Calculated properties

IrMo3Ta4 (Pmmm)
functional: PBEsol
E_f: -0.32 eV/atom

WMo2Co2 (I4mm), (100) surface, 10.8 Å film
functional: PBEsol
work function Φ: 4.21 eV